DFT results

* Rb2AuCuS2 (space group C2/m): r2SCAN mean electron mass 0.38 m_e
* MgSnAs2 (space group Pna21): PBEsol mean electron mass 0.06 m_e
* ordered Cd0.25Zn0.75Se0.75Te0.25 (space group R3m): vdW-DF2 (remark: doubtful: the gap is so narrow that the bands may be inverted) mean electron mass 0.03 m_e
* SrLi2GeS2Se2 (space group C2): PBEsol mean electron mass 0.39 m_e
* Ca2SbBr (space group R-3m): PBEsol (remark: doubtful) mean electron mass 0.26 m_e
* Cu2In2SO3 (space group Cm): r2SCAN (remark: doubtful: the cells may differ in a second way, such as a distortion that only some of them made, so their differences needn't come from the stated change) mean electron mass 0.44 m_e
* AgAlTe2 (space group P-4m2): mBEEF mean electron mass 0.14 m_e
* ordered Mg0.5Cd0.5SiSb1.5As0.5 (space group P1): PBEsol (remark: doubtful) mean electron mass 0.08 m_e
* ordered Cs1.5Rb0.5CuAs (space group Pm): r2SCAN mean electron mass 0.43 m_e
* Sr3PCl3 (space group Pm-3m): PBEsol mean electron mass 0.41 m_e
* BaSnV2O8 (space group P-3m1): r²SCAN+rVV10 mean electron mass 2.80 m_e
* KCuInGaTe4 (space group I-4): HSE06 (remark: doubtful: it relaxed to a cell whose proportions differ from the given one's by over 8%) mean electron mass 0.12 m_e
* InGaSe3 (space group P21/m): optB88-vdW mean electron mass 0.11 m_e
* YInSe3 (space group R3m): HSE06+D3(BJ) mean electron mass 0.20 m_e
* AlSiO3 (space group P-31m): MS-B86bl mean electron mass 1.09 m_e
* Cs2BaCd2O4 (space group C2/m): r2SCAN mean electron mass 0.41 m_e
* Al2CO (space group P-4m2): PBEsol mean electron mass 0.26 m_e
* SrCaNCl (space group P-3m1): SG4 mean electron mass 0.76 m_e
* Ba2HfS2Se2 (space group I4/mmm): PBEsol (remark: doubtful) mean electron mass 0.24 m_e
* ordered LiIn0.5Al0.5S2 (space group I-4): r2SCAN mean electron mass 0.40 m_e
* GaAl2Te3 (space group C2/m): rVV10 mean electron mass 0.18 m_e
* SbSO3F (space group P21/m): HSE06 mean electron mass 1.16 m_e
* LiBaSF (space group P4/nmm): r²SCAN+D4 mean electron mass 0.71 m_e
* Ga3Al2AsSb4 (space group Imm2): AM05 (remark: doubtful: the gap is so narrow that the bands may be inverted) mean electron mass 0.03 m_e
* ordered In0.5Ga0.5Y2N3 (space group Cm): vdW-DF3-opt2 mean electron mass 0.24 m_e
* Pb3HgTe4 (space group Pm): PBEsol mean electron mass 0.26 m_e
* LaY3In4O12 (space group Pm): r2SCAN mean electron mass 0.40 m_e
* BSeF (space group Amm2): rVV10 mean electron mass 0.59 m_e
* CaCdZnS3 (space group Cm): MS0 mean electron mass 0.26 m_e
* Au2ZnCl4 (space group I-42m): HISS+SOC mean electron mass 0.36 m_e
* CsKRb2Te2 (space group P-3m1): r2SCAN mean electron mass 0.26 m_e
* CdAt2 (space group I-42d): mTASK mean electron mass 0.39 m_e